ordered BiSbSe$_{0.5}$TeS$_{1.5}$, silicon replacing antimony (3-fold site) in a sheet, with 25% silicon by r²SCAN -> net spin magnetic moment per cell 1 μ_B, maximum local spin moment 0.176 μ_B
ordered Ta$_{0.5}$Nb$_{0.5}$SeTe (P$\bar{6}$m2), vanadium replacing niobium, substituted fraction x = 1/4 by SevenNet-0 (machine-learned potential) (remark: doubtful: it includes the strain energy of another functional's geometry) -> ΔE$_{sub}$ 1.0 eV